hydroxylated monoclinic ZrO2 (-111) facet with 4.5 μ-OH groups per nm², Zr atom (bonded to 3 N and 2 C, and to 2 O of the surface) of intact adsorbed ZrCp(NMe2)3, surface coverage 0.75 nm⁻²
functional: PBEsol ΔSCF on r²SCAN+rVV10 geometries
remark: its lab check passed, but had no case like this; partly dissociated, with a bond stretched by over 18%; a bond of the surface opens; less sure for a transition metal in a compound
core-level Zr 3d5/2 binding-energy shift (relative to the substrate's own line): -0.41 eV